{"compound": "BiSc4Te3", "space_group": "I4/mmm, no. 139", "method": "r2SCAN+rVV10", "shear elastic modulus [GPa]": 36, "Young's modulus E [GPa]": 92}
{"compound": "AgVI3", "space_group": "C2/m, no. 12", "method": "r2SCAN+U+rVV10", "calculated density [g/cm^3]": 5.33, "energy above the lowest-energy combination of other phases [meV per atom]": 37}
{"compound": "K2MgS2", "space_group": "Ibam", "method": "r2SCAN meta-GGA", "bulk modulus K [GPa]": 27}
{"compound": "Ni5Ge3", "space_group": "C2/c", "method": "r2SCAN meta-GGA", "remark": "another defect is cheaper", "lowest antisite pair formation energy [eV]": 2.14}
{"compound": "KLaSiS4", "space_group": "P21", "method": "r2SCAN meta-GGA", "calculated density [g/cm^3]": 3.02, "energy above the lowest-energy combination of other phases [meV per atom]": -49, "E_coh per atom [eV per atom]": 4.74, "measured": "KLaSiS4 (monoclinic): density = 3.127 g/cm³ (single crystal, from X-ray cell)"}
{"compound": "mullite-type Bi2Al4O9", "method": "HSE06 hybrid DFT", "theoretical smallest direct gap [eV]": 4.19, "calculated density [g/cm^3]": 6.21, "energy above the lowest-energy combination of other phases [meV per atom]": -27, "measured": "density = 6220 kg/m³"}
{"compound": "Ca8La8Fe8Sn7SiO48", "space_group": "P1, no. 1", "method": "r2SCAN+U", "maximum local moment m_max [μB]": 4.01, "volume magnetization μ_0M [T]": 0.00, "energy by which FM order is favored over the best competing order [meV per magnetic atom]": -20}
{"compound": "AlSiSe3", "space_group": "P-31m", "method": "HSE06 hybrid DFT", "theoretical bandgap energy [eV]": 2.52}
{"compound": "Cd2ZnTe3", "space_group": "Cc, no. 9", "system": "Sn_Te", "method": "r2SCAN+rVV10, against HSE06's band edges", "donor transition level below the conduction band minimum [eV]": 1.61}
{"compound": "Zr2Se3", "space_group": "C2/m, no. 12", "system": "(010) surface", "method": "r2SCAN meta-GGA", "surface energy per unit area [J/m2]": 0.55}
{"compound": "Bi3ScO6", "space_group": "R-3, no. 148", "method": "r2SCAN meta-GGA", "shear elastic modulus [GPa]": 28, "Young's modulus E [GPa]": 73}
{"compound": "YPd2Ge", "space_group": "Pnma, no. 62", "system": "(100) surface", "method": "r2SCAN meta-GGA", "surface energy per unit area [J/m2]": 1.44}
{"compound": "YAu2Si2", "space_group": "I4/mmm, no. 139", "method": "DFT (PBEsol)", "calculated density [g/cm^3]": 9.94, "energy above the lowest-energy combination of other phases [meV per atom]": -21, "density of states at the Fermi level [per eV per atom]": 0.24}
{"compound": "Sc4In2O9", "space_group": "P-3c1, no. 165", "method": "r2SCAN meta-GGA", "{0001} Wulff area fraction [%]": 8}
{"compound": "CrTiN2", "space_group": "R-3m, no. 166", "method": "r2SCAN+rVV10", "formation energy from the elements [eV per atom]": -1.45}
{"compound": "TlHo3Te2", "space_group": "Immm, no. 71", "method": "r2SCAN+rVV10", "calculated density [g/cm^3]": 9.27, "energy above the lowest-energy combination of other phases [meV per atom]": -5, "density of states at the Fermi level [per eV per atom]": 0.22}
{"compound": "NiSiO3", "space_group": "C2/c, no. 15", "method": "r2SCAN+U", "calculated density [g/cm^3]": 4.17, "energy above the lowest-energy combination of other phases [meV per atom]": 22}
{"compound": "Zr2IrGa8", "space_group": "P4/mmm", "method": "r2SCAN meta-GGA", "formation energy from the elements [eV per atom]": -0.50}
{"compound": "Zn2GaO2N", "space_group": "Cmc21, no. 36", "system": "(010) surface", "method": "r2SCAN meta-GGA", "surface energy per unit area [J/m2]": 1.29}
{"compound": "YAgSn", "space_group": "P63mc, no. 186", "method": "r2SCAN meta-GGA", "V/N [Å^3/atom]": 23.8}
{"compound": "Hf3GeO8", "space_group": "I-42m, no. 121", "method": "QSGW with the vertex", "bandgap E_g (QSGW + vertex) [eV]": 7.93, "E_g^dir (QSGW + vertex) [eV]": 8.10}
{"compound": "Hg2GeSe4", "space_group": "I-4", "method": "DD-RSH-CAM with spin-orbit coupling", "theoretical energy by which the lowest direct gap exceeds the band gap with the DD-RSH-CAM functional [eV]": 0.00}
{"compound": "L12 Ni3Ge", "space_group": "Pm-3m, no. 221", "method": "the RPA on the bulk modulus (on r2SCAN's orbitals)", "RPA bulk modulus [GPa]": 197}
{"compound": "CaWN3", "space_group": "C2/m, no. 12", "method": "r2SCAN meta-GGA", "optical dielectric constant calculated with r2SCAN": 7.76}
{"compound": "Mg4ZnSe5", "space_group": "R3m", "system": "Bi on Se's site", "method": "r2SCAN+rVV10, against HSE06's band edges", "donor transition level below the conduction band minimum [eV]": 2.02, "acceptor ionisation energy (E_A − E_V) [eV]": 1.98, "ionization energy of the deepest defect level, measured from the nearer band edge [eV]": 1.07}
{"compound": "Li2ZnGeO4", "space_group": "Pc, no. 7", "method": "r2SCAN+rVV10", "V/N [Å^3/atom]": 10.7}
{"compound": "kesterite Ag2ZnGeS4", "space_group": "I-4, no. 82", "method": "r2SCAN meta-GGA", "calculated density [g/cm^3]": 4.66, "energy above the lowest-energy combination of other phases [meV per atom]": -14, "E_coh per atom [eV per atom]": 3.35, "measured": "Ag2ZnGeS4 (tetragonal): density = 4.6799 g/cm³ (calculated from X-ray cell)"}
{"compound": "Mn4Co8Ga3Si", "space_group": "R-3m, no. 166", "method": "r2SCAN meta-GGA", "remark": "the magnetic order is undecided", "maximum local moment m_max [μB]": 2.97, "volume magnetization μ_0M [T]": 1.15, "magnitude of the spin polarisation P at the Fermi energy [%]": 48, "energy by which FM order is favored over the best competing order [meV per magnetic atom]": 2}
{"compound": "BaSr7Cr8O32", "space_group": "P1", "method": "r2SCAN meta-GGA", "shear elastic modulus [GPa]": 28, "Young's modulus E [GPa]": 72}
{"compound": "ScGa7N8", "space_group": "Cm", "system": "interstitial Fe", "method": "r2SCAN, against HSE06's band edges", "donor transition level below the conduction band minimum [eV]": 0.17, "ionization energy of the deepest defect level, measured from the nearer band edge [eV]": 1.26}
{"compound": "Sr5La5CuNi4O20", "space_group": "P1", "method": "r2SCAN meta-GGA", "theoretical bandgap energy [eV]": 0.00}
{"compound": "Cu2In2TeS3", "space_group": "C2, no. 5", "method": "r2SCAN meta-GGA", "calculated density [g/cm^3]": 5.19, "energy above the lowest-energy combination of other phases [meV per atom]": 29, "E_coh per atom [eV per atom]": 3.50}